clean Cu₂O(111) surface, ordered monolayer of the amine C18H39N (R-NH2 → RNH2*, R = octadecyl), 4.84 × 10¹⁴ molecules/cm², 3 per cell
functional: optB88-vdW on rev-vdW-DF2 geometries
remark: this kind of calculation missed its lab check; such changes were mostly too negative; a non-stoichiometric surface may be more stable; not every molecule is bonded to the surface; includes a rearrangement of the surface
Φ_coated − Φ_uncoated (step in E_vac at zero band bending): -2.56 eV

clean silver (111) surface, ordered monolayer of the thiol C4H10S (R-SH → RS* + ½ H2, R = butyl), 4.63 × 10¹⁴ molecules/cm², 1 per cell
functional: optB88-vdW on rev-vdW-DF2 geometries
remark: this kind of calculation missed its lab check; without the metal adatoms that real thiolates bind; such changes were mostly too negative; noisy by about 0.05 eV
change in work function after coating (Δφ): -0.52 eV

clean (001) surface of monoclinic HfO₂, ordered monolayer of the thiol C2H6S (R-SH → RS* + H*, R = ethyl, H* on a surface anion), 3.79 × 10¹⁴ molecules/cm², 1 per cell
functional: r²SCAN+rVV10 on rev-vdW-DF2 geometries
remark: this kind of calculation missed its lab check; such changes were mostly too negative
Φ_coated − Φ_uncoated (step in E_vac at zero band bending): -1.20 eV

clean ruthenium (0001) surface, ordered monolayer of the thiol C7H8S (R-SH → RS* + ½ H2, R = benzyl), 4.54 × 10¹⁴ molecules/cm², 2 per cell
functional: optB88-vdW on rev-vdW-DF2 geometries
remark: this kind of calculation missed its lab check; such changes were mostly too negative; noisy by about 0.05 eV
change in work function after coating (Δφ): -1.75 eV

clean α-Al₂O₃(0001) surface, ordered monolayer of the alcohol C18H38O (R-OH → RO* + H*, R = octadecyl, H* on a surface anion), 5.11 × 10¹⁴ molecules/cm², 1 per cell
functional: rev-vdW-DF2
remark: this kind of calculation missed its lab check; such changes were mostly too negative
Φ_coated − Φ_uncoated (step in E_vac at zero band bending): 0.90 eV

clean (1̄11) surface of monoclinic ZrO₂, ordered monolayer of the thiol C11H24S (R-SH → RS* + H*, R = undecyl, H* on a surface anion), 2.25 × 10¹⁴ molecules/cm², 1 per cell
functional: BEEF-vdW on rev-vdW-DF2 geometries
remark: this kind of calculation missed its lab check; such changes were mostly too negative
Φ_coated − Φ_uncoated (step in E_vac at zero band bending): -0.63 eV

clean molybdenum (110) surface, ordered monolayer of the carboxylic acid C13H23F3O2 (R-COOH → RCOO* + ½ H2, R = 12,12,12-trifluorododecyl), 3.58 × 10¹⁴ molecules/cm², 1 per cell
functional: optB88-vdW on rev-vdW-DF2 geometries
remark: this kind of calculation missed its lab check; such changes were mostly too negative; noisy by about 0.05 eV; a carboxylate has bent over, and binds through its carbon too
change in work function after coating (Δφ): 0.07 eV

clean copper (111) surface, ordered monolayer of the phosphonic acid C4H11O3P (R-PO(OH)2 → RPO3* + H2, R = butyl), 5.21 × 10¹⁴ molecules/cm², 2 per cell
functional: rev-vdW-DF2
remark: this kind of calculation missed its lab check; such changes were mostly too negative; includes a rearrangement of the surface; without spin, though the layer may be magnetic
change in work function after coating (Δφ): -0.54 eV

SiO₂(0001) (α-quartz, 9.7 geminal SiOH/nm²), ordered monolayer of the aminosilane C12H29NSi (O-H* + R-SiMe2(NMe2) → O-SiMe2R* + HNMe2, R = octyl), 2.44 × 10¹⁴ molecules/cm², 2 per cell
functional: BEEF-vdW on rev-vdW-DF2 geometries
remark: this kind of calculation missed its lab check; such changes were mostly too negative
Φ_coated − Φ_uncoated (step in E_vac at zero band bending): -0.98 eV

clean (001) surface of monoclinic WO₃, ordered monolayer of the phosphonic acid C12H24F3O3P (R-PO(OH)2 → RPO3H* + H*, R = 12,12,12-trifluorododecyl, H* on a surface anion), 3.69 × 10¹⁴ molecules/cm², 2 per cell
functional: optB88-vdW on rev-vdW-DF2 geometries
remark: this kind of calculation missed its lab check; such changes were mostly too negative; protons moved, so the layer isn't quite the equation's product
Φ_coated − Φ_uncoated (step in E_vac at zero band bending): -0.75 eV

bare W(110), ordered monolayer of the thiol C12H10S (R-SH → RS* + ½ H2, R = biphenyl-4-yl), 3.54 molecules per nm², 1 per cell
functional: optB88-vdW on rev-vdW-DF2 geometries
remark: this kind of calculation missed its lab check; such changes were mostly too negative; noisy by about 0.05 eV
change in work function after coating (Δφ): -1.45 eV

clean TiN(100) surface, ordered monolayer of the amine C6H7N (R-NH2 → RNH2*, R = phenyl), 3.2 × 10¹⁴ molecules/cm², 2 per cell
functional: optB88-vdW on rev-vdW-DF2 geometries
remark: this kind of calculation missed its lab check; such changes were mostly too negative; noisy by about 0.05 eV
change in work function after coating (Δφ): -0.82 eV

pristine anatase TiO₂(101), ordered monolayer of the thiol C8H18S (R-SH → RS* + H*, R = octyl, H* on a surface anion), 2.58 × 10¹⁴ molecules/cm², 1 per cell
functional: rev-vdW-DF2
remark: this kind of calculation missed its lab check; such changes were mostly too negative; protons moved, so the layer isn't quite the equation's product
Φ_coated − Φ_uncoated (step in E_vac at zero band bending): -1.29 eV

β-Si₃N₄(0001) (6.0 OH/nm², 6.0 NH/nm²), ordered monolayer of the aminosilane C6H17NSi (O-H* + R-SiMe2(NMe2) → O-SiMe2R* + HNMe2, R = ethyl), 2 × 10¹⁴ molecules/cm², 1 per cell
functional: r²SCAN+rVV10 on rev-vdW-DF2 geometries
remark: this kind of calculation missed its lab check; such changes were mostly too negative
Φ_coated − Φ_uncoated (step in E_vac at zero band bending): -1.12 eV

clean platinum (111) surface, ordered monolayer of the thiol C12H26S (R-SH → RS* + ½ H2, R = dodecyl), 3.75 × 10¹⁴ molecules/cm², 1 per cell
functional: optB88-vdW on rev-vdW-DF2 geometries
remark: this kind of calculation missed its lab check; such changes were mostly too negative; noisy by about 0.05 eV
change in work function after coating (Δφ): -2.07 eV

clean cobalt (0001) surface, ordered monolayer of the alkyne C6H10 (R-C≡CH → RCC* + ½ H2, R = butyl), 3.81 × 10¹⁴ molecules/cm², 1 per cell
functional: rev-vdW-DF2
remark: this kind of calculation missed its lab check; such changes were mostly too negative
change in work function after coating (Δφ): -1.17 eV